Computed values

compound & case & method & result \\
\hline
polar orthorhombic (Pca21) Hf$_{0.5}$Zr$_{0.5}$O$_2$ with Mg on 3.12% of the cation sites and compensating vacancies on 1.56% of the O sites & (111) film, +2% biaxial strain, one Zr$_{16}$Hf$_{15}$MgO$_{63}$ SQS & r²SCAN+rVV10 & mean Bader charge of Mg 1.77 e; mean Bader charge of Hf 2.73 e; mean Bader charge of Zr 2.69 e; mean Bader charge of O -1.36 e \\
polar orthorhombic (Pca21) HfO$_2$ with Mg on 3.12% of the cation sites and compensating vacancies on 1.56% of the O sites & ε$_{xx}$ = ε$_{yy}$ = 0% referred to the polar phase's (001) plane, this phase's own lowest-energy orientation, one SQS realization, Hf$_{31}$MgO$_{63}$ & r²SCAN+rVV10 & mean Bader charge of Mg 1.77 e; mean Bader charge of Hf 2.73 e; mean Bader charge of O -1.37 e \\